Calculated properties

Within OFR2, the (100) surface of Nb3Rh7 (C2/m) (13.7 Å film) is found to have a calculated VBM–CBM gap of 0.00 eV.
Within GGA-PBEsol, InLiO6Si2 pyroxene is found to have a calculated minimum direct energy gap of 3.919 eV.
Within r²SCAN, Hf3In3Rh2 (P-62m) is found to have a volume of 19.5 Å³ per atom.
A (110) film of InPtZn (about 11 Å thick, with Ga for the outermost In) was studied in HSE, where its calculated VBM–CBM gap equals 0.00 eV.
the AsScSr(100) surface (P4/nmm) (19.1 Å film) was studied in r²SCAN, where its density of states within about 0.2 eV of the Fermi energy equals 0.756 states/eV per atom.
the Cd3STe2(11-20) surface (P3m1) (11.1 Å film) was studied in PBEsol+D3(BJ) (remark: doubtful: it includes the strain energy of another functional's geometry), where its surface energy γ equals 0.44 J/m².
Within DFT-LDA, Ga substituting for Al (next to 8 Ni) in Ni3CuAl4 (Pmmm) (1 in 16) (remark: doubtful: it includes the strain energy of another functional's geometry) is found to have a substitution energy E_sub of 0.59 eV.
Within HSE, the indium tantalate(100) surface (Cmmm) (16.9 Å film) is found to have a mean NN distance of 1.961 angstrom, a film thickness measured between the outermost atomic centers of 16.49 angstrom and a smallest interatomic separation of 1.814 angstrom.
S3Se2Sn3Te (Cm) was studied in rVV10, where its formation enthalpy equals -0.32 eV atom⁻¹.
Pb substituting for Mg in MgPtPdAu (Pmmm) (1 in 8) was studied in r²SCAN, where its substitution energy E_sub equals 1.34 eV.
A neutral Mg-on-Ru antisite in Mg3Ru3Ga2B (P-62m) (27-atom cell) was studied in optB88-vdW, where its density of states within about 0.4 eV of the Fermi energy equals 0.390 states/eV per atom.
Within r2SCAN+D3(BJ)+SOC, AgAuLa2Si2 (C2/m) (remark: doubtful: it includes the strain energy of another functional's geometry) is found to have a formation enthalpy of -0.79 eV atom⁻¹.
A neutral Ta vacancy (site 2 of 2) in HfTa2NbN4 (P3m1) (32-atom cell, from the pure elements) was studied in r²SCAN, where its ΔE_f equals 2.15 eV.
Within GGA-PBEsol, substitutional Pb on the Ge site in GeLaPtSi (P21/m) (1 in 8) is found to have a substitution energy E_sub of 1.10 eV.
Within LAK, substitutional S on the Se site in BiSeY (P4/nmm) (25% S) (remark: doubtful: the k-mesh, or the interpolation on it, may be too coarse) is found to have a density of states within about 0.4 eV of the Fermi energy of 0.203 states/eV per atom.
Substitutional Pb on the In site (6-fold site) in hexagonal zinc indium sulfide (P-3m1) (1 in 12) was studied in rVV10 (remark: doubtful), where its net spin magnetization integrated over the cell equals 0.333 Bohr magnetons and its largest single-site spin moment (m_max) equals 0.058 Bohr magnetons.